FrVMo2O8 in P-3m1 / r2SCAN+U / average spin moment ms per V site including the moments it induces: 2 μ_B